amorphous Zr$_{0.72}$Si$_{0.28}$O$_{2}$ | r2SCAN+rVV10 (remark: a learned potential made the glass) | density 4.58 g/cm3
amorphous Zn$_{0.67}$Ge$_{0.25}$Ga$_{0.08}$O$_{1.29}$ | r2SCAN+rVV10 (remark: a learned potential made the glass) | density 5.07 g/cm3
amorphous Zn$_{0.64}$In$_{0.22}$Zr$_{0.14}$O$_{1.25}$ | r2SCAN+rVV10 (remark: a learned potential made the glass) | density 5.94 g/cm3
amorphous Si56Al44 oxynitride with 9% N | r2SCAN+rVV10 (remark: a learned potential made the glass) | density 2.646 g/cm3 | E 102.425 GPa | mean cationic coordination number ⟨CN⟩ 4.140 | mean bond length 1.712 Å | formation energy -2.832 eV per atom
amorphous W$_{0.55}$P$_{0.24}$Si$_{0.21}$ | DFT (r2SCAN) (remark: a learned potential made the glass) | density 12.590 g/cm3 | mean coordination 10.34 | mean bond length 2.722 Å | formation energy 0.035 eV per atom
amorphous Se$_{0.7}$Ge$_{0.25}$Ga$_{0.05}$ | r2SCAN+rVV10 (remark: a learned potential made the glass) | density 4.16 g/cm3
amorphous Ge$_{0.39}$Te$_{0.35}$As$_{0.26}$ | r2SCAN+rVV10 (remark: a learned potential made the glass) | density 5.299 g/cm3 | E 31.454 GPa | mean coordination 3.073 | mean bond length 2.592 Å | formation energy 0.078 eV per atom
amorphous Se$_{0.57}$Ge$_{0.38}$Sn$_{0.05}$ | r2SCAN+rVV10 (remark: a learned potential made the glass) | density 4.69 g/cm3
amorphous Ge50Sb11Se39 | r2SCAN+rVV10 (remark: a learned potential made the glass) | density 5.04 g/cm3
amorphous Te$_{0.43}$Ge$_{0.26}$Se$_{0.24}$Ag$_{0.07}$ | r2SCAN+rVV10 (remark: a learned potential made the glass) | density 5.43 g/cm3
amorphous Zn66Si26W8 oxide | r2SCAN+rVV10 (remark: a learned potential made the glass) | density 4.70 g/cm3
amorphous As$_{0.38}$Ge$_{0.31}$Se$_{0.31}$ | r2SCAN+rVV10 (remark: a learned potential made the glass) | density 4.73 g/cm3